Computed values

compound, symmetry, case, theory, remark, result
CuInYMg, F-43m, -, TM, -, calculated band gap 0.00 eV
Rb4Br2IClF4, Amm2, on the lattice of Cs4Br2IClF4, GGA-PBEsol, without LO-TO splitting, highest zone-center phonon 337 cm-1
AlY3N, Pm-3m, -, LDA, without LO-TO splitting, highest zone-center phonon 443 cm-1
ZnPtPdSc, F-43m, -, PET-OMat-S (machine-learned potential), -, lowest optical phonon at the zone centre (negative if imaginary) 92.36 cm⁻¹